Computed values

With DFT-r2SCAN, we obtain for SrCrO2 (No. 63) a magnetic moment of 0.00 Bohr magnetons per atom.